Computed values

alpha-quartz SiO₂, nearest-neighbor C_O–C_Si pair, charge +1, spin 1/2, about C1 symmetry, nucleus: O with 1 C at 1.28 Å and 1 Si at 1.70 Å, 2.31 Å from the atom with the most spin
functional: HSE06
oxygen-17 hyperfine interaction tensor eigenvalue closest to zero: -14.0 MHz
¹⁷O A-tensor eigenvalue of intermediate magnitude: -15.5 MHz
largest-magnitude principal value of the ¹⁷O hyperfine tensor: -42.6 MHz
core-polarization contribution to the ¹⁷O isotropic hyperfine coupling constant: 6.95 MHz